DFT (r2SCAN) gives the point defect Va_Ge in zincblende Si0.5Ge0.5 (space group F-43m) (an ordered alloy, net spin 0 μB at charge 0 and 1 μB at charge -1) (remark: the same atoms are lower as another defect; the spin is unsure; such values missed their lab check) an emission width at 0 K (electron capture at charge 0) of 0.04 eV and an emission width at 0 K (hole capture at charge -1) of 0.06 eV.

HISS predicts that O_i in a-In-Ga-O (In:Ga = 1:1) (at a site where it rests at charge 0 as a peroxide ion, with O bonded to In at 2.24 Å, In at 2.39 Å, In at 2.63 Å, and O bonded to In at 2.13 Å, In at 2.17 Å, Ga at 2.34 Å) (remark: a learned potential made the glass; not checked against measurements, and a related check on crystals missed; a single hole may be bound too weakly; one site in one model; a lower form of another sort isn't counted) has a transition level below conduction band (0/-1) of 0.79 eV, a transition level below conduction band (-1/-2) of 2.13 eV, a transition level above valence band (0/-1) of 2.78 eV and a transition level above valence band (-1/-2) of 1.44 eV.

ωB97M-V//r²SCAN+rVV10 predicts that the reaction Sc* + F* + HCOOH(g) → Sc(HCOO)* + HF(g) at a top Sc atom (originally bonded to 5 F) on fivefold site of ScF3(100) (1.62 nm² cell) (remark: not checked against measurements) has a reaction energy of the ligand's uptake of -0.82 eV.

r²SCAN+rVV10 predicts that an α-PbO2-type TiO2 supercell of 8 formula units with 3 Ti replaced by Ga and another 3 by Ta (one quasi-random cell, stress-free, space group P1) (remark: not checked against measurements; the α-PbO2-type cell's phonons weren't tested) has a mean bond length of Ta of 1.965 Å, an effective coordination number of Ta of 5.5, a mean bond length of Ti of 1.926 Å, an effective coordination number of Ti of 5, a mean bond length of Ga of 1.980 Å and an effective coordination number of Ga of 5.7.

r²SCAN+rVV10 predicts that the reaction SiH2(g) → SiH2* (addition to dangling bonds; the Si atom bridges the two sites) at neighbouring atoms of two dimers in one row (bare Si and bare Si) on clean Si(001)-(2×1) surface (2.36 nm² cell) (remark: a state with two lone dangling bonds may have a lower, spin-polarized form) has a length of the new Si-Si bond in the product (shorter of two) of 2.40 Å and a length of the new Si-Si bond in the product (longer of two) of 2.41 Å.

LAK on r²SCAN geometries gives an O atom (bonded to 2 Ga and 1 Zn; 2.76 Å from the defect) (the lower in coupling of 2 such) at an O vacancy (charge 0; the missing O was bonded to 2 Ga and 2 Zn; nearest metals Ga at 1.4 Å, Ga at 1.6 Å, Zn at 2.1 Å, Zn at 2.6 Å and Ga at 3.4 Å) in amorphous GaZnO_x (Ga/Zn = 2/1) (remark: such values missed their lab check; a learned potential made the glass) a quadrupole coupling C_Q of ¹⁷O of 5.55 MHz.

hybrid DFT (HSE06) predicts that an O atom (bonded to 2 Ga at 1.86 to 1.87 Å and 1 Zn at 2.00 Å; 3.6 Å into the amorphous InGa3Zn2O8 from the interface) in a stack of bilayer of a-HfO2 on top of a-InGa3Zn2O8 (remark: one small model of the interface) has an intrinsic-atomic-orbital (IAO) charge of O (ground state) of -0.90 e.

r²SCAN+rVV10 predicts that one H2 molecule in a-HfO2 (at one cell's bottleneck, in a ring of 5 Hf and 5 O atoms, centred 0.88 Å from the nearest atom of the undisturbed glass, closest contact H to O 1.74 Å, at the transition state) (remark: a learned potential made the glass; bonds of the glass change; for the intact gas, which may also react with the glass) has a Bader charge of the molecule of -0.01 e, a bond length in the molecule of 0.769 Å, a largest displacement of an atom of the glass of 1.42 Å and a strain energy of the glass of 0.64 eV.

ωB97M-V//ωB97X-D3(BJ) gives the reactant complex (RC) for the addition reaction WO2Cl2 + H2O → WO(OH)2Cl2 in the gas phase (singlet) (remark: not checked against measurements) an enthalpy at 298 K relative to the separated reactants of -42.4 kJ/mol.

ωB97M-V//ωB97X-D3(BJ) gives the gas-phase dissociation PhCN → Ph + CN (parent molecule: benzonitrile) (remark: not checked against measurements) a bond dissociation energy at 0 K of 6.02 eV.

RPBE//rev-vdW-DF2 gives c-C5H6/IrAl(110) (Al/Ir-terminated) (remark: the same calculation in rev-vdW-DF2 missed its lab check) an adsorption energy (negative if bound) of -0.84 eV and a formation energy (against CH4(g) and H2(g)) of 5.66 eV.

DFT (LDA) predicts that the Ruddlesden-Popper phase Ca3Ti2O7 ((001) film at 0% biaxial strain, space group Cmc21, the ideal Ruddlesden-Popper cell's axes a ≤ b) (remark: not checked against measurements) has a mean polar displacement of Ti along a of 0.038 Å, a mean polar displacement of Ti along b of 0.038 Å and a mean polar displacement of Ti along c of 0.000 Å.

LAK on r²SCAN geometries predicts that an O atom (bonded to 3 Ga; 2.88 Å from the defect) at an O vacancy (charge +2; the missing O was bonded to 1 In and 2 Ga; nearest metals In at 1.8 Å, Ga at 2.1 Å, Ga at 2.9 Å, Zn at 3.2 Å and Ga at 3.3 Å) in amorphous indium gallium zinc oxide with an atomic ratio of In:Ga:Zn = 1:2:1 (remark: such values missed their lab check; a learned potential made the glass) has a quadrupole coupling C_Q of ¹⁷O of 3.14 MHz.

r²SCAN on HSE06 geometries gives the point defect Va_Ga in GaAs (gallium arsenide) (charge -1, spin 1, about C3v symmetry, nucleus: Ga with 4 As at 2.44 to 2.47 Å, 2.44 Å from the atom with the most spin, mean of 3 alike) (remark: probably depends on the cell's size) a net spin on the atom (in its Voronoi cell) of 0.008 electrons.

HISS predicts that a Si dangling bond (backed by three Si, a centre of the Pb family) with B in place of the Si near the interface of SiO2 on (001)-oriented Si (structure model 3) (0.9 Å into the Si from interface 1) (remark: one site in one model; shallow levels aren't counted) has a stable charge with the Fermi level at the VBM of Si of 0.00 e and a stable charge with the Fermi level at the CBM of Si of -1 e.

harmonic transition-state theory on rev-vdW-DF2 predicts that Al(CH3CH(CH2)CH3)3Cl* → Al(CH3CH(CH2)CH3)2Cl* + CH3CH(CH2)CH3* on the Al-terminated Al3Ta(110) surface (remark: this method missed its lab check on barriers; an earlier saddle may be higher; only an estimate, as no saddle converged; further bonds break past the saddle) has a log10 of the forward rate constant in s⁻¹ (200 °C) of 8.0, a log10 of the forward rate constant in s⁻¹ (300 °C) of 8.9 and a log10 of the forward rate constant in s⁻¹ (400 °C) of 9.5.

PBE0-D3(BJ)//ωB97X-D3(BJ) predicts that gaseous WF5(SH) (name: pentafluoro(sulfanyl)tungsten) (remark: not checked against measurements) has a vertical ionization energy of 10.96 eV, an adiabatic ionization energy of 9.95 eV, a vertical electron affinity of 2.76 eV, an adiabatic electron affinity of 3.18 eV and an anion vertical detachment energy of 3.67 eV.

ωB97M-V//ωB97X-D3(BJ) predicts that gaseous NbOBr (name: bromooxoniobium) has a change in the cation's energy on relaxing from the neutral's geometry of -0.15 eV and a change in the anion's energy on relaxing from the neutral's geometry of -0.18 eV.

r²SCAN+rVV10 gives a surface N atom (bonded to 3 H and Si; donating an H bond to Cl, donating an H bond to N; level with the adsorbate-free surface's top heavy atom) beside intact adsorbed TaCl5 on (0001) face of beta-Si3N4 bearing 6.0 NH2 and 6.0 NH species per square nanometre (coverage 0.67 per nm²) (remark: a bond of the surface opens) a shortest bond length N-H of 1.02 Å, a longest bond length N-H of 1.06 Å, a bond length N-Si of 1.83 Å, a hydrogen-bond length from H to its acceptor (donated to Cl) of 2.14 Å and a hydrogen-bond length from H to its acceptor (donated to N) of 1.75 Å.

r²SCAN+rVV10 gives N2H4 adsorbed on 4H-SiC(0001), with one H on each top Si atom (coverage 1.02 per nm², intact) a net Bader charge on the adsorbate of -0.01 e and a vacuum level shift on adsorption of 0.17 eV.

r²SCAN+rVV10 gives the etch step (*O)3Si(CH3) + HCl(g) → (*O)2SiCl(CH3) + *OH (HCl breaking the Si-O back bond) on a-SiO2 with a surface Si-CH3 concentration of 4.1 × 10¹⁴ cm⁻² (at the Si that starts bonded to O at 1.62, O at 1.64, O at 1.67 and C at 1.85 Å, whose 1.62 Å bond breaks, 1.45 nm² cell) (remark: one patch of a glass that a learned potential made; one site of one small amorphous model) a highest occupied level of the slab (before the step, relative to vacuum) of -7.25 eV and a lowest unoccupied level of the slab (before the step, relative to vacuum) of -1.11 eV.

HSE06 (relaxed in HSE06) gives substitutional N at the O site in a-InGaZnO with In:Ga:Zn = 2:1:2 (at an O site originally bonded to Zn at 2.03 Å, Zn at 2.08 Å, In at 2.11 Å, In at 2.25 Å) (remark: a learned potential made the glass; not checked against measurements, and a related check on crystals missed; one site in one model; the glass itself moved as HSE06 relaxed it) a transition level above valence band (+1/-1) of 1.73 eV.

rev-vdW-DF2//r²SCAN+rVV10 gives the reaction Ge2H6(g) + H* → GeH3* + GeH4(g) (exchange with a surface group; the two bonds swap partners) at a surface Si atom on Si(001)-(2×1)-H surface, one P atom located just below the surface reaction site (2.36 nm² cell) (remark: not checked against measurements; a lower path may exist; its electronic state is in doubt) an activation barrier (from the adsorbed state) of 1.85 eV, a transition-state energy (relative to the separated reactants) of 1.52 eV, a reverse barrier (from the adsorbed products) of 1.89 eV and an overall barrier (largest rise from any state to a later one, desorption included) of 1.85 eV.

PBE0-D3(BJ) predicts that gaseous Mo((CH3)3CN)2Cl2 has a dipole moment of 4.66 D, a HOMO energy of -7.25 eV, a theoretical HOMO-LUMO gap of 5.04 eV, a zero-point energy of 673.1 kJ/mol and a standard entropy at 298 K of 565 J/(mol K).